{"compound": "c-zirconia", "method": "hybrid DFT (HSE06)", "calculated Eg [eV]": 5.0, "expt.": "band gap = 5.8 eV (cubic fluorite, indirect)"}